Simulation summary

Within r2SCAN-L, substitutional mercury on the gallium site (site 1 of 3) in Ca4MgGa3 in P4/mmm, No. 123 (1/12 substitution) (remark: doubtful: it includes the strain energy of another functional's geometry) is found to have a substitution energy of -0.01 eV. Within r2SCAN, substitutional bromine on the sulfur site in RbAuZnS2 in C2/m, No. 12 (1/12 substitution) is found to have a substitution energy of 1.29 eV. Within r2SCAN+D3(BJ), substitutional silicon on the nitrogen site (next to 3 In and 3 Sc) in ordered Sc0.5In0.5N in C2/c, No. 15 (1/16 substitution) is found to have a substitution energy of 6.24 eV. Within LDA, Cd substituting for Mn (site 1 of 2) in Mn4CrSe8 in R-3m (1 in 8) (remark: doubtful: it includes the strain energy of another functional's geometry) is found to have a substitution energy of 2.87 eV. Substitutional chlorine on the tellurium site (6-fold site) in GeAs2Te4 in R-3m, No. 166 (1/16 substitution) was studied in HSE06 (remark: doubtful: it includes the strain energy of another functional's geometry), where its substitution energy equals -0.10 eV. Within LDA, substitutional copper on the gallium site (6-fold site) in Ca2Ga2O5 in Ima2, No. 46 (1/8 substitution) (remark: doubtful: it includes the strain energy of another functional's geometry) is found to have a substitution energy of 3.96 eV. Within optB88-vdW, substitutional lead on the tin site (site 2 of 2) in ordered Sn0.6Ge0.4Se2 in P-3m1, No. 164 (1/9 substitution) (remark: doubtful: it includes the strain energy of another functional's geometry) is found to have a substitution energy of 0.91 eV. Sn substituting for In (10-fold site) in Au6AgIn2Sb in Cm (1 in 6) was studied in HSE06 (remark: doubtful: it includes the strain energy of another functional's geometry), where its substitution energy equals 0.40 eV. Within r2SCAN+SOC, substitutional tantalum on the hafnium site (site 1 of 2) in Hf2TiNbSi8 in Pm, No. 6 (1/4 substitution) (remark: doubtful: it includes the strain energy of another functional's geometry) is found to have a substitution energy of 0.94 eV. Substitutional yttrium on the calcium site in ordered Ba0.5Ca0.5 in R-3m, No. 166 (1/16 substitution) was studied in r2SCAN, where its substitution energy equals 0.74 eV. Ru substituting for Fe in Y2NbFeSi2 in P-4m2 (1 in 4) was studied in PBEsol, where its substitution energy equals -0.58 eV. Substitutional bismuth on the silicon site (site 1 of 2) in B3Si in Imma, No. 74 (1/16 substitution) was studied in HSE06, where its substitution energy equals 2.87 eV. Substitutional germanium on the aluminum site in WAlO4 in C2/m, No. 12 (1/6 substitution) was studied in LDA (remark: doubtful: it includes the strain energy of another functional's geometry), where its substitution energy equals 4.72 eV. Substitutional strontium on the molybdenum site in MoAl5 in C2/c, No. 15 (1/6 substitution) was studied in PBEsol, where its substitution energy equals 3.80 eV. Substitutional sodium on the potassium site in KBS2 in R-3c, No. 167 (1/6 substitution) was studied in LDA (remark: doubtful: it includes the strain energy of another functional's geometry), where its substitution energy equals 0.48 eV. Substitutional calcium on the barium site in laurionite-type BaHOI (1/8 substitution) was studied in vdW-DF-C09 (remark: doubtful: it includes the strain energy of another functional's geometry), where its substitution energy equals 0.37 eV.